Calculated properties

Task: estimate the r²SCAN+rVV10 result for Ti3S2Se3Te in No. 156.
Answer: formation energy -1.3 eV per atom

Q: What does PET-OMat-S (machine-learned potential) give for Al3Pd4La in No. 166?
A: The formation energy is -0.9 eV per atom.